compound	space group	theory	result
AgScO2	P63/mmc	r²SCAN+SOC	valence spin splitting 0.00 meV; valence spin splitting coefficient α 0.00 eV Å; conduction spin splitting 0.00 meV; conduction spin splitting coefficient α 0.00 eV Å
Rb2MoCl2F4	C2/m	r²SCAN+U	electron mass (along b) 7.2 m_e
Ti2GeH	I4/mcm	r²SCAN	states at the Fermi level per eV per atom of its element (Ti 3d) 0.84; states at the Fermi level per eV per atom of its element (Ge 4s) 0.002; states at the Fermi level per eV per atom of its element (Ge 4p) 0.037; states at the Fermi level per eV per atom of its element (H 1s) 0.008
IrV2Si2	P4/mbm	r²SCAN	states at Fermi level with spin-orbit coupling 0.39 per eV per atom; cohesive energy with spin-orbit coupling 5.61 eV/atom